{"compound": "regular Si-Si bond with added H and OH near the interface of SiO2 on Si(001) (model 3)", "system": "depth in Si = 1.6 Å, relative to interface 1", "method": "r²SCAN", "remark": "one site in one model; shallow levels aren't counted; a lower structure may be missing; its depth differs with its charge", "stable charge across the gap of Si [e]": 0.00}
{"compound": "Si on Hf's site near the interface of HfO2 on Si(001)", "system": "3.1 Å into the amorphous HfO2 from interface 1, the upper (001) face of Si against HfO2, at a site bonded to 6 O", "method": "TASK", "remark": "one site in one model; shallow levels aren't counted", "stable charge across the gap of Si [e]": 0.00}
{"compound": "interstitial H near the interface of HfO2/SiO2 on Si(001)", "system": "4.8 Å into amorphous HfO2 from interface 2 = first SiO2/HfO2 boundary, +1 state bonded to 1 O, -1 state bonded to 3 Hf", "method": "TASK", "remark": "one site in one model; shallow levels aren't counted", "stable charge across the gap of Si [e]": -1}
{"compound": "Si vacancy with added H near the interface of Si3N4 on Si(001)", "system": "depth in Si = 1.2 Å, relative to interface 1", "method": "TASK", "remark": "one site in one model; shallow levels aren't counted; includes a wider rearrangement of the stack", "stable charge across the gap of Si [e]": -1}
{"compound": "B_Si point defect near the Si4O5N2/Si(001) interface", "system": "mixed N/O coordination (1 N, 3 O), 1.5 Å inside a-Si4O5N2 from interface 2", "method": "r²SCAN", "remark": "one site in one model; shallow levels aren't counted", "stable charge across the gap of Si [e]": -1}
{"compound": "nitrogen vacancy near the interface of silicon (001) with Si2N2O", "system": "site in the amorphous Si2N2O film, 1.4 Å off interface 1, CN = 3 (Si)", "method": "HSE06", "remark": "one site in one model; shallow levels aren't counted", "stable charge across the gap of Si [e]": 1}
{"compound": "O vacancy near the interface of a ZrO2 and SiO2 bilayer on Si(001), ZrO2 outermost", "system": "0.1 Å inside the amorphous ZrO2 layer from interface 3 (second SiO2/ZrO2 boundary), 1 Si and 2 Zr neighbours bonded", "method": "r²SCAN", "remark": "one site in one model; shallow levels aren't counted", "stable charge across the gap of Si [e]": 0.00}